Computed values

## Mn6P2Se3 [R3m]
r2SCAN results
net magnetization: 0.00 μ_B/atom

## Be3Al2Si5C8 [R3m]
r2SCAN results
net magnetization: 0.00 μ_B/atom

## TlAlI4 [No. 14]
HSEsol results
net magnetization: 0.00 μ_B/atom

## NdMg4Pt3In [No. 38]
r2SCAN results
remark: 4f moments left out
net magnetization: 0.00 μ_B/atom